Computed values

Within optB88-vdW//r2SCAN+rVV10, the reaction O-H* + RuCp2 → O-Ru(C5H5)* + CpH (RuCp2 = bis(cyclopentadienyl)ruthenium) on SiC (4H polytype, (0001) surface, one OH bound to each top Si) (0.98 nm² cell) (remark: not checked against measurements; on the hexagonally stacked one of this polytype's two terraces) is found to have a ΔEr for forming the adsorbed products from the non-interacting reactants of 0.90 eV, a reaction energy to the fully separated products, referenced to the separated reactants of 1.37 eV and an E_des of the gaseous product of 0.47 eV. Within rev-vdW-DF2//r2SCAN+rVV10, the reaction O-H* + RuCpEt(CO)2 → O-Ru(C5H5)(CO)2* + C2H6 (RuCpEt(CO)2 = dicarbonyl(cyclopentadienyl)(ethyl)ruthenium) at a full inhibitor layer of acetic acid (bound by AcOH + OH* → C2H3O2* + H2O; 3.4 per nm²) on amorphous SiO2 with 4.1×10¹⁴ OH/cm² (1.45 nm² cell) (remark: not checked against measurements; a spectator ligand has slipped on or left its metal; one patch of a glass that a learned potential made; the slab has a lower form) is found to have a ΔEr for forming the adsorbed products from the non-interacting reactants of 0.67 eV. Within optB88-vdW//r2SCAN+rVV10, the reaction MoF6 → MoF5* + F* at a full inhibitor layer of butanethiol (bound by BuSH → C4H9S* + ½ H2; 6.1 per nm²) on bare (110) face of tungsten (1.48 nm² cell) (remark: not checked against measurements; other bonds change too; the inhibitors move aside, over an unknown barrier) is found to have a ΔEr for forming the adsorbed products from the non-interacting reactants of -1.37 eV. Within r2SCAN+rVV10, the reaction Si-H* + MoCl5 → Si-Cl* + MoHCl4 at a full inhibitor layer of butanethiol (bound by BuSH + NH2* → C4H9S* + NH3; 3.4 per nm²) on Si(100)-(2×1), with one NH2 and one H on each dimer, and every NH2 on the same side of the row (1.18 nm² cell) (remark: not checked against measurements) is found to have a ΔEr for forming the adsorbed products from the non-interacting reactants of -0.53 eV and a reaction energy to the fully separated products, referenced to the separated reactants of 0.45 eV. Within r2SCAN+rVV10, the reaction Ru(EtCp)2 → Ru(EtCp)* + EtCp* (Ru(EtCp)2 = bis(ethylcyclopentadienyl)ruthenium) on F-terminated amorphous Al2O3 (7.2 F nm⁻²) (1.11 nm² cell) (remark: not checked against measurements; one patch of a glass that a learned potential made; the slab has a lower form) is found to have a ΔEr for forming the adsorbed products from the non-interacting reactants of 1.83 eV. Within rev-vdW-DF2//r2SCAN+rVV10, the reaction RuO4 → RuO3* + O* on bare Ru(10-10) (0.92 nm² cell) (remark: not checked against measurements; its electronic state is in doubt; other bonds change too; r2SCAN+rVV10's magnetism here may be an artefact) is found to have a ΔEr for forming the adsorbed products from the non-interacting reactants of -6.89 eV. Within rev-vdW-DF2//r2SCAN+rVV10, the reaction SiH3(NSi2H6) → SiH3* + NSi2H6* at a full inhibitor layer of aniline (bound by aniline → C6H6N* + ½ H2; 5.4 per nm²), less one molecule per cell, on bare Cu(111) (1.48 nm² cell) (remark: not checked against measurements; includes a rearrangement of the surface; other bonds change too; the inhibitors move aside, over an unknown barrier) is found to have a ΔEr for forming the adsorbed products from the non-interacting reactants of 0.35 eV. The reaction TiI4 → TiI3* + I* at a full inhibitor layer of aniline (bound by aniline → C6H6N* + ½ H2; 4.5 per nm²) on clean TiN(100) surface (1.78 nm² cell) was studied in optB88-vdW//r2SCAN+rVV10 (remark: not checked against measurements), where its ΔEr for forming the adsorbed products from the non-interacting reactants equals 0.58 eV. The reaction [C7H5O2]* + MoO2Cl2 → Cl* + [C7H5O2]MoO2Cl* at a full inhibitor layer of benzoic acid (bound by PhCOOH → C7H5O2* + ½ H2; 2.0 per nm²) on bare Mo(110) (1.54 nm² cell) was studied in r2SCAN+rVV10 (remark: not checked against measurements), where its ΔEr for forming the adsorbed products from the non-interacting reactants equals -1.12 eV. The reaction MoOCl4 → MoOCl3* + Cl* on amorphous HfO2 with 6.7×10¹⁴ OH/cm² (1.19 nm² cell) was studied in optB88-vdW//r2SCAN+rVV10 (remark: not checked against measurements; one patch of a glass that a learned potential made; other bonds change too), where its ΔEr for forming the adsorbed products from the non-interacting reactants, with the surface annealed equals -2.17 eV. The reaction O-H* + Ru(C6H6)(chd) → O-Ru(C6H6)(chd·H)* (Ru(C6H6)(chd) = (benzene)(1,3-cyclohexadiene)ruthenium) on OH/NH-covered β-Si3N4(0001), with 6.0 OH nm⁻² and 6.0 NH nm⁻² (1.50 nm² cell) was studied in HSE06-D3(BJ)//r2SCAN+rVV10 (remark: not checked against measurements; the slab has a lower form), where its ΔEr for forming the adsorbed products from the non-interacting reactants equals -0.16 eV. Within r2SCAN+rVV10, the reaction Ru(tmm)(CO)3 → Ru(tmm)(CO)2* + CO (Ru(tmm)(CO)3 = tricarbonyl(trimethylenemethane)ruthenium) at a full inhibitor layer of butylphosphonic acid (bound by BuPO3H2 → PC4H10O3* + H*; 2.8 per nm²) on wurtzite CoO(0001) with 5.7 bridging OH per nm² (a model of cobalt's native oxide) (1.40 nm² cell) (remark: not checked against measurements; a product has no bond to the surface, and might desorb) is found to have a ΔEr for forming the adsorbed products from the non-interacting reactants of 1.58 eV and a reaction energy to the fully separated products, referenced to the separated reactants of 1.79 eV. The reaction HfCl4 → HfCl3* + Cl* at a full inhibitor layer of pyridine (bound by pyridine → C5H4N* + ½ H2; 4.2 per nm²), less one molecule per cell, on bare (111) face of platinum (1.67 nm² cell) was studied in rev-vdW-DF2//r2SCAN+rVV10 (remark: not checked against measurements; the inhibitors move aside, over an unknown barrier), where its ΔEr for forming the adsorbed products from the non-interacting reactants equals -1.02 eV. The reaction Mo(NMe2)3* + H2 → MoH(NMe2)2* + HNMe2 (with further changes of bonds) on hydroxylated monoclinic ZrO2(-111), with 4.5 bridging OH per nm², carrying the product of O-H* + Mo(NMe2)4 → O-Mo(NMe2)3* + HNMe2 (1.33 nm² cell) was studied in HSE06-D3(BJ)//r2SCAN+rVV10 (remark: not checked against measurements; other bonds change too; the precursor's own reaction is doubtful), where its reaction energy to the fully separated products, referenced to the separated reactants equals 0.77 eV. Within ωB97M-V//r2SCAN+rVV10, the reaction Ru(cymene)(chd·H)* + H2 → Ru(chd·H)(H2)* + cymene (with the co-reactant's H-H bond parted) on amorphous Ta2O5 with 4.7 OH per nm², carrying the product of O-H* + Ru(cymene)(chd) → O-Ru(cymene)(chd·H)* (1.27 nm² cell) (remark: not checked against measurements; one patch of a glass that a learned potential made; the slab has a lower form) is found to have a ΔEr for forming the adsorbed products from the non-interacting reactants of 0.17 eV, a reaction energy to the fully separated products, referenced to the separated reactants of 1.37 eV and an E_des of the gaseous product of 1.21 eV. Within optB88-vdW//r2SCAN+rVV10, the reaction C4H9S* + H2 → BuSH + H* at a full inhibitor layer of butanethiol (bound by BuSH → C4H9S* + H*; 5.1 per nm²) on bare C54-phase TiSi2(001) (1.57 nm² cell) (remark: r2SCAN+rVV10 missed its lab check on layers' densities and losses; the slab has a lower form) is found to have a ΔEr for forming the adsorbed products from the non-interacting reactants of 0.42 eV, a reaction energy to the fully separated products, referenced to the separated reactants of 2.05 eV and an E_des of the gaseous product of 1.64 eV.